Computed values

Pb5S2Br6 (C2/m, #12) by HSE06+D3 → enthalpy of formation -0.85 eV/atom
Ca2RhNbO6 (P21/c, #14) by DFT (r2SCAN) → magnetization M 0.00 Bohr magnetons per atom
RbKSiF6 (F-43m, #216) by DFT (r2SCAN) → magnetization M 0.00 Bohr magnetons per atom
CrAs2O7 (P1) by r2SCAN+U → theoretical VBM–CBM gap 0.42 eV
PdF2 (P-31m) by DFT (r2SCAN) → highest magnetic moment on any atom 1.35 Bohr magnetons, magnetization 0.19 T
Lu2MnPt2 (C2/c, #15) by DFT (r2SCAN) → enthalpy of formation -1.03 eV/atom
Ra4FeO5 (Cmcm, #63) by r2SCAN+U → V/N 21.5 Å³ per atom
FeCl2·2H2O (Immm) by r2SCAN+U+rVV10 → theoretical minimum direct energy gap 3.42 eV
Pd5Ag2ZnSn2 (C2/m, #12) by DFT (r2SCAN) → magnetization M 0.00 Bohr magnetons per atom
alpha-HfNI by r2SCAN+D3 → V/N 23.8 Å³ per atom
AuRuC3N3 (C2/m, #12) by the learned potential PET-MAD, at its own relaxed structure and not DFT's → MLIP-relaxed volume 15.24 Å³ per atom, ML-potential energy of formation for structures optimised with the same potential 0.472 eV/atom, MLIP energy above competing phases (MLIP-relaxed structures) 478 meV atom⁻¹
Eu2BeZnSi2 (P-6m2) by DFT (r2SCAN) → enthalpy of formation -0.50 eV/atom
Ba2IrO5 (P4/mmm, #123) by r2SCAN+rVV10 → density ρ 6.80 g cm⁻³, E_compound − E_competing phases 93 meV atom⁻¹, cohesive energy of the solid 5.32 eV/atom
BaAl2Te4 (Ama2, #40) by r2SCAN+rVV10 → enthalpy of formation -1.04 eV/atom
LuZr2Te2 (I4mm, #107) by DFT (PBE) → V/N 28.4 Å³ per atom
EuB2O3F2 (P321, #150) by HSE06+D3 → enthalpy of formation -3.07 eV/atom
LaAcF6 (Pmma) by r2SCAN+rVV10 → magnetization M 0.00 Bohr magnetons per atom
LaZrF7 (P21) by r2SCAN+rVV10 → magnetization M 0.00 Bohr magnetons per atom
SeO2Cl2 (P21/c) by r2SCAN+D4 → enthalpy of formation -0.39 eV/atom
Na2TiO3 (Cmc21, #36) by DD-r2SCANH → DD-r²SCANH direct–fundamental gap difference E_g,dir − E_g 0.27 eV
CoMnO(PO4) (C2/c) by r2SCAN+rVV10 → density ρ 4.35 g cm⁻³, E_compound − E_competing phases 8 meV atom⁻¹, cohesive energy of the solid 5.36 eV/atom
Ba2AsH (P4/nmm, #129) by r2SCAN+rVV10 → V/N 28.3 Å³ per atom
Nd3Ta2N6 (I4/mmm) by DFT (PBE) → enthalpy of formation -1.32 eV/atom
Lu3TaO7 (P-1, #2) by r2SCAN, harmonic → min ω_opt(Γ) (r2SCAN, < 0 if imaginary) 56 cm^-1, frequency of the top phonon branch at Γ at the r2SCAN level, ignoring LO-TO splitting 915 cm^-1, min. cell-doubling phonon freq. (r2SCAN, imaginary as negative) -45 cm^-1, max. imag. phonon freq. (r2SCAN, listed as negative, 0 if none) -45 cm^-1, r²SCAN maximum phonon frequency ω_max 915 cm^-1